Computed values

crystal & space group & functional & remark & heat of formation [eV/atom] \\
\hline
Hf₅TaC₄ & P3̄m1 & PBE & doubtful: it includes the strain energy of another functional's geometry & -0.68 \\